1. Hg3O2Cl2 in P21/c: r²SCAN theoretical derivative of the smallest direct gap with respect to ln V 1.35 eV, bulk modulus under hydrostatic loading 60.1 GPa
2. FeNiSi2 in Cm: r²SCAN mean atomic volume 11 Å³/atom
3. Co2La5Mg in Immm: r²SCAN density of states at the Fermi level 0.90 per eV per atom
4. AcLi2RbSb2 in P-3m1: r2SCAN+rVV10 theoretical band gap 1.1 eV
5. O11P3RuSi in R-3c: r²SCAN energy offset ΔE to the next same-spin valence band 0.02 eV
6. dichromium carbide in Pnnm: r²SCAN density of states at the Fermi level 0.30 per eV per atom
7. trirutile-type lithium hexafluoromolybdate(IV) in P42/mnm: r2SCAN+U unsigned quadrupole coupling constant (QCC) of Mo 8.37 MHz, highest ν_NQR(Mo) 2.51 MHz
8. Br6NaPuSc in P-31c: r2SCAN+U absolute local spin moment on Sc including SOC 0.31 μB, absolute local spin moment on Pu including SOC 5.09 μB, net spin moment with SOC 5.86 μB per formula unit
9. Nb3Ru4Zr in Pmmm: r²SCAN ΔHf -0.3 eV per atom
10. Mn6Ni16P7 in Fm-3m: r²SCAN 11 component of the elastic stiffness tensor in Voigt notation 334 GPa, 12 component of the elastic stiffness tensor in Voigt notation 127 GPa, 44 component of the elastic stiffness tensor in Voigt notation 98.8 GPa
11. TaV2W2Si10 in I4/mmm: r²SCAN nearest-neighbour Si–Si distance 2.48 Å, distance between the nearest vanadium and silicon atoms 2.54 Å, distance between the nearest tungsten and silicon atoms 2.60 Å, distance between the nearest tantalum and silicon atoms 2.67 Å
12. NTi3 in P6322: r²SCAN ΔHf -1.1 eV per atom
13. Ca2CoNbO6 in P21/m: r2SCAN+U hole effective mass along the b axis 0.70 m_e, mh at 9° to [001] 5.0 m_e, hole mass 9° off the bc-plane normal 11 m_e
14. Rh4RuV3 in Amm2: r²SCAN bulk elastic modulus 256 GPa
15. Ba2AuSb2 in C2/m: r2SCAN+rVV10 solar-weighted absorptance of an optically thick sample 59 %, T_lum (film thickness 10 nm) 30 %, width of the hyperbolic frequency range 0.00 eV, absorptive part ε2 of the interband dielectric function averaged from 800 to 2500 nm 6.4
16. V13Fe2 in P-1: r²SCAN net magnetization 0.2 μ_B/atom